Compound  Space group  Case  Functional  Remark  Result
Ag2 Ga2 S1 Se1 Te2  C2  -  HSE06 hybrid DFT  -  formation energy per atom -0.48 eV per atom
Ca4 La1 Mg1  P4/mmm  lattice parameters set to SrCa<sub>4</sub>Mg values  HSE06 hybrid DFT  -  calculated bandgap 0.00 eV
Na1 Rb1 Se1  P4/nmm  -  DFT (PBEsol)  without LO-TO splitting  ω<sub>max</sub>(Γ) 197 1/cm
Ge3 Sn1  P-4m2  [110], [001] shear strain component = +1.12%  DFT-LDA  -  average DOS within approximately ±0.2 eV of the Fermi level 0.059 states/eV per atom; E<sub>strain</sub> 0.453 meV/atom; τ<sub>shear</sub> 0.508 GPa
As4 Au4 Ca3 Sr1  C2/m  -  SevenNet-l3i5 (machine-learned potential)  doubtful: the cell and its end members may not have kept one structure  alloy formation enthalpy from the P63/mmc parent compounds SrAuAs and CaAuAs 1.379 meV/atom
Br4 Cs2 Fr3 H1  C2/m  -  r2SCAN meta-GGA  doubtful  reciprocal of the direction-averaged inverse hole effective mass 2.894 m_e
RbInGeBr6  P312  -  DD-RSH-CAM  -  calculated bandgap 4.32 eV
Al4 As1 In2 N5  Cm  -  PET-OMat-S (machine-learned potential)  -  polycrystalline shear modulus in the Voigt-Reuss-Hill approximation 63.32 GPa; VRH-averaged elastic modulus E 163.5 GPa; maximum zone-centre phonon frequency ω<sub>max</sub> of the modelled cell 726.6 1/cm; ν<sub>VRH</sub> 0.291; calculated Vickers hardness (empirical relation) 9.562 GPa; polycrystalline P-wave velocity 6.695 km/s